r2SCAN run on GaGe8As in Imm2 finished: net magnetic moment = 0.0 μB per atom
PBEsol run on Ba6SrBi3F8 in P4/mmm finished: net magnetic moment = 0.0 μB per atom